We ran r2SCAN on HSE06 geometries on Liᵢ–Li_Ga in gallium mononitride (GaN) (charge +1, spin 1, about Cs symmetry, nucleus: Ga with 4 N at 1.92 to 1.94 Å, 1.94 Å from the atom with the most spin, mean of 2 alike) and found that its ⁶⁹Ga quadrupolar coupling constant C_Q is 12.0 MHz and its net unpaired spin inside the atomic Voronoi polyhedron is -0.007 electrons.

We ran HSE06 hybrid DFT on the point defect Nb_Ga in monoclinic gallium sesquioxide (charge +1, spin 1/2, on the Ga site with 6 O at a mean 2.00 Å, about Cs symmetry, nucleus: Ga with 4 O at 1.82 to 1.90 Å, 3.38 Å from the atom with the most spin) and found that its ⁶⁹Ga quadrupolar coupling constant C_Q is 21.3 MHz, its EFG asymmetry (V_xx − V_yy)/V_zz is 0.09 and its net unpaired spin inside the atomic Voronoi polyhedron is 0.001 electrons.